First-principles data

amorphous SiO2 after drying (1.4 free OH/nm², with strained, exposed Si), cell's unreacted O-H bonds (1, held in place) around the step O-H* + HfCl4 → O-HfCl3* + HCl, computational cell 1.5 nm² in area; PBEsol Born charges (remark: not checked against measurements; one small patch, and a learned potential made the glass; rough, from few k-points); total stretching-mode intensity IIR before the reaction step (surface-normal field) 0.0 km/mol
substitutional Cl at the O site in low-density amorphous InGaZnO4 (ρ = 5.24 g/cm³), O site with d(O–Ga) = 1.82 Å, d(O–Zn) = 1.90 Å, d(O–In) = 2.11 Å in the defect-free cell; HSE06 (relaxed in HSE06) (remark: a learned potential made the glass; not checked against measurements; one site in one model; the ion has left its site, so it's more like an interstitial near a neutral vacancy); transition level ε(1+/1-) measured down from the CBM -0.13 eV
m-hafnium dioxide, Mn_Hf center, charge +1, spin 2, about C1 symmetry, nucleus: O with 3 Hf at 2.05 to 2.14 Å, 5.19 Å from the atom with the most spin; HSE06 hybrid DFT (remark: the ground state is unsure); principal component of A(¹⁷O) with the smallest absolute value 0.40 MHz; ¹⁷O principal hyperfine coupling constant (middle by magnitude) 0.53 MHz; ¹⁷O principal hyperfine coupling constant (largest in magnitude) -10.0 MHz; core-polarisation term of the isotropic ¹⁷O HFCC 2.90 MHz
decomposition of adsorbed CCHC(C)CHCHCC to adsorbed CCHCCHCHCC and adsorbed atomic carbon on the Ru(0001) surface; optB88-vdW//rev-vdW-DF2 (remark: not checked against measurements); ΔE_rxn (species adsorbed separately) -0.05 eV
dissociation of adsorbed H2O into adsorbed OH and H on F-precovered Mo(110) (10.7 F atoms per nm²), slab area 1.12 × 10⁻¹⁴ cm² per cell; r2SCAN+rVV10//rev-vdW-DF2 (remark: the same calculation in rev-vdW-DF2 missed its lab check on clean surfaces' barriers; the layer has a lower arrangement that the search missed; the barrier may be too high, as the path starts above the reactants' lowest state; any barrier to entering the layer is left out); apparent activation energy relative to the gas-phase reactant -0.16 eV
gaseous BCl3, name: boron trichloride; ωB97X-D3(BJ); zero-point energy correction 0.212 eV
Hf0.5Zr0.5O2 (Pca2₁), (011) layer strained biaxially by +2%, random alloy modelled by a single Hf16Zr16O64 SQS, no domain walls, long axis as 1 and polarization direction as 3, fluorite taken as the nonpolar reference; r2SCAN meta-GGA (remark: not checked against measurements); second-order elastic constant C11 240 GPa; second-order elastic constant C22 365 GPa; second-order elastic constant C33 366 GPa; second-order elastic constant C23 109 GPa; second-order elastic constant C13 54 GPa; second-order elastic constant C12 85 GPa
zirconium oxide (Pca21, no. 29), Si_O center, Wyckoff 4a site, coordinated by 3 Zr and 1 O, mean neighbour distance 2.23 Å; G0W0@r2SCAN + r2SCAN relaxation energies (remark: a charge may not be stable; the host's gap may be too narrow; not converged with the cell's size; not checked against measurements); transition level ε(2+/1+) measured from the VBM 3.96 eV; transition level ε(1+/0) measured from the VBM 3.88 eV
an SnS-type monolayer of SnS, at -2% biaxial strain, in a form with no polar shift, on the polar form's lattice; r2SCAN+rVV10 (remark: not checked against measurements); energy referenced to the polar state 77.72 meV per 4-atom cell
copper (Fm-3m, no. 225), substrate-free layer, 0.88 nm thick, parallel to the (110) plane, 7-layer slab; RPBE on rescaled r2SCAN geometries (remark: not checked against measurements); E − E_bulk per atom at 0 K 0.219 eV per atom; excess energy per unit nominal surface area at 0 K 1.29 J m-2
amorphous In-Ga-Zn oxide (In:Ga:Zn = 2:1:2), Zn atom (bonded to 4 O; 3.62 Å from the defect) at an O vacancy (charge 0; the missing O was bonded to 1 In and 3 Zn; nearest metals Zn at 1.5 Å, Zn at 1.6 Å, In at 2.0 Å, Zn at 3.1 Å and Ga at 3.6 Å); r2SCAN meta-GGA (remark: such values missed their lab check; a learned potential made the glass); ⁶⁷Zn quadrupolar coupling constant C_Q 20.4 MHz; asymmetry ηQ of the quadrupole coupling tensor 0.15
gaseous InF(OH)2⁺, doublet, cation of: fluorodihydroxoindium; ωB97X-D3(BJ); In Hirshfeld charge 1.10 e; F Hirshfeld charge -0.25 e; minimum Hirshfeld fragment charge q(OH) of one hydroxo ligand -0.12 e; highest charge on one hydroxyl ligand from Hirshfeld population analysis 0.28 e; In Hirshfeld spin population 0.02; F Hirshfeld spin population 0.00
amorphous In-Ga-Zn oxide (In:Ga:Zn = 5:1:3), O atom (bonded to 2 In and 2 Zn; 3.80 Å from the defect) at interstitial H (charge -1; as H on metal; nearest metals In at 1.8 Å, In at 2.3 Å, In at 2.4 Å, Zn at 2.7 Å and In at 3.4 Å); r2SCAN meta-GGA (remark: not checked against measurements; a learned potential made the glass; usually not the lowest form at this charge; includes a lasting rearrangement of the glass; without the cell's charged background, about 0.2 eV higher per unit of positive charge; with the core hole its sign may differ); initial-state chemical shift of the O 1s binding energy from its mean in the defect-free film 0.22 eV; initial-state chemical shift of the O 1s XPS binding energy from the same atom's defect-free value -0.17 eV
β-Si3N4(0001) with 6.0 NH2/nm² and 6.0 NH/nm², band of the antisymmetric C-H stretch of CH3 bonded to N (the highest in wavenumber of 3 such; one mode per cell) at the reacting site after the step N-H* + HfCp(NMe2)3 → N-Hf(C5H5)(NMe2)2* + HNMe2, computational cell 1.5 nm² in area; GGA-PBEsol (remark: not checked against measurements; the product may have lower forms); infrared intensity per cell for polarization perpendicular to the surface 0.2 km/mol
Si(100)-(2×1), with one H on each dimer atom, after replacing 0.8 H per nm² by F, removal of one surface atom as SiF(g), 1.18 nm² cell; rev-vdW-DF2//r2SCAN+rVV10 (remark: not checked against measurements; an upper bound); lowest removal energy found among the sites, with any ligands supplied by the surface 5.77 eV
H-covered silicon (001) surface with 2×1 periodicity, apart from the reaction site, containing one subsurface C atom just under the reaction site, reaction SiHCl3(g) → SiHCl2* + Cl* (dissociative adsorption) at the two atoms of one dimer (bare Si and bare Si), slab model with a 2.36 nm² lateral cell; transition-state theory on r2SCAN+rVV10 (remark: this method missed its lab check on barriers); log10 of the rate coefficient in s⁻¹ for crossing the barrier out of the adsorbed state at 800 °C 11.0; log10 of the rate coefficient in s⁻¹ for crossing the barrier out of the adsorbed state at 1000 °C 11.2
trimolybdenum silicide (Pm-3n, no. 223), Va_Si center; r2SCAN meta-GGA (remark: not checked against measurements); migration volume 5.3 Å3; imaginary mode frequency at the transition state (absolute value) 4.3 THz
Σ5 (001) twist grain boundary in fluorite CoSi2; r2SCAN meta-GGA (remark: not checked against measurements); energy per unit area to cleave the defect-free crystal along the boundary planes 5.22 J m-2
decomposition step of surface-bound cyclic CCH2CH2CHCHCH2CHCH to cyclic CCCH2CH2CHCHCH2CH plus adsorbed H on Rh(211); harmonic transition-state theory on optB88-vdW//rev-vdW-DF2 (remark: the same calculation in rev-vdW-DF2 missed its lab check on barriers); decadic logarithm of the forward rate coefficient in s⁻¹ at 200 °C 7.1; decadic logarithm of the forward rate coefficient in s⁻¹ at 300 °C 8.2; decadic logarithm of the forward rate coefficient in s⁻¹ at 400 °C 9.0; log₁₀(k_−1/s⁻¹), reverse step, per site with θ = 1 for each reacting adsorbate, T = 300 °C 6.1
fluorinated monoclinic ZrO2(-111), with 18.0 F per nm², top Zr atom (originally bonded to already come out onto the surface, 6.4 Å from its site, and has 6 F) carrying 4 NMe2 (the surface has 4 F fewer), in a rebuilt form of the surface, 1.33 nm² cell; r2SCAN+rVV10 (remark: a state may be metastable; includes a rearrangement of the surface; the surface has many rebuilt forms, and lower ones may exist; the surface is metastable, as it has a lower form); Bader charge q of the zirconium atom 2.45 e; total Bader charge of the ligands -1.98 e; outward displacement Δz of the zirconium atom -0.34 Å; shortest bond distance from the Zr atom to the surface 2.24 Å; number of remaining Zr–surface bonds 2
anatase titania (I41/amd, no. 141), Si_O center; r2SCAN with HSE06 band edges (remark: a charge may not be stable; a further charge may be stable); max. stable charge state q 6 e